crystal & symmetry & case & method & remark & result & lab value \\
\hline
2H-WTe2 & - & uniaxial strain ∥ [0001]: +2% & r2SCAN+rVV10 & - & unit-cell edge length a 3.541 Å; lattice constant c 14.53 Å; ρ 9.242 g/cm3; average nearest-neighbour interatomic distance 2.727 Å; minimum first-shell coordination distance d_min of Te 2.727 Å; maximum first-shell Te–neighbour separation r_max 2.727 Å & unstrained WTe2 (Pmn21): density 9.4 g/cm³ \\
CuRhTe4 & P2/m & - & HSE06 & - & density of states within about 0.2 eV of the Fermi energy 0.224 states/eV per atom; VRH shear modulus G 27.53 GPa; Hill Young's modulus EH 66.08 GPa; ν_VRH 0.200; longitudinal wave speed cL in a polycrystal 3.162 km s⁻¹; aggregate shear-wave velocity VS 1.935 km s⁻¹ & - \\
SnLa2SrO6 & R3 & lattice fixed to that of CaLa2SnO6 & r2SCAN & - & static k value 19.2 & - \\
Zr2HfN & P63/mmc & - & PET-OMAD-S (machine-learned potential) & without LO-TO splitting & highest optical phonon frequency at Γ 499 cm^-1 & - \\